DFT results

When SrCa3Pd (space group Pm-3m, #221) is calculated with r²SCAN, the unscreened plasma energy of the conduction electrons is 3.38 eV, the ħω of the lowest plasmon is 4.51 eV, the extent of the optically clear region above the plasmon energy is 0.00 eV, the Q_LSP (−ε′/ε″) at 633 nm is 1.0, the αs (opaque sample) is 35 % and the VLT (10 nm film) is 53 %.

We ran r²SCAN on Mg2Au6Zn (space group P4_2/mnm, #136) and found that its ΔEf is -0.39 eV per atom.

When NaLi3CoTeO6 (space group C2) is calculated with r2SCAN+U, the ΔEf is -1.83 eV per atom.

When Sr2Au3Ga4Sb (space group P-4m2, #115) is calculated with r²SCAN, the product of resistivity and electron mean free path along the least favourable axis is 47.8 ×10⁻¹⁶ Ω m².

We ran r2SCAN+rVV10 on Sr8SnBi5 (space group I-4, #82) and found that its ⟨q_Bader⟩(Sr) is 1.35 e, its ⟨q_Bader⟩(Sn) is -1.39 e and its ⟨q_Bader⟩(Bi) is -1.88 e.

We ran r²SCAN on BaPdO3 (space group R-3m, #166) and found that its ΔEf is -1.61 eV per atom.

We ran r²SCAN on CaAuGe (space group Imm2, #44) and found that its unscreened plasma energy of the conduction electrons is 3.42 eV, its lowest unscreened intraband plasma energy over electric-field directions is 3.18 eV, its ħω of the lowest plasmon is 11.96 eV, its αs (opaque sample) is 52 %, its VLT (10 nm film) is 21 % and its hyperbolic bandwidth is 0.00 eV.

When Sc2CrSi2 (space group C2/m, #12) is calculated with r²SCAN, the ΔEf is -0.66 eV per atom.

We ran r²SCAN on V5Cr (space group Cmmm, #65) and found that its imaginary part of the interband dielectric function at 3 eV is 23 and its imaginary part of the interband dielectric function at 5 eV is 8.0.

We ran r²SCAN on NaEuPt2P2 (space group P63/mmc) and found that its Eu local moment is 6.66 μB.

When Cs2RbInO3 (space group C2/m) is calculated with r²SCAN, the non-SOC r2SCAN band gap is 2.66 eV.

When Rb5LaMo4O16 (space group P2/m, #10) is calculated with HSE, the computed energy band gap is 5.41 eV.